DFT results

SiC6N4H8F6 (Cmmm) by r²SCAN+rVV10 -> electron mass (along b) 2.9 m_e, electron mass (along a) 3.5 m_e, electron mass (along c) 14 m_e
Fe2CoSi (Pmmm) by r2SCAN -> volume 11.0 Å³ per atom
Sc5Re24 (I-43m) by r2SCAN -> reflectance (450 nm) 59 %, reflectance (550 nm) 60 %, reflectance (633 nm) 59 %, reflectance (650 nm) 59 %
CrMnAgS4 (Imma) by r2SCAN -> net magnetic moment 0.86 μB per atom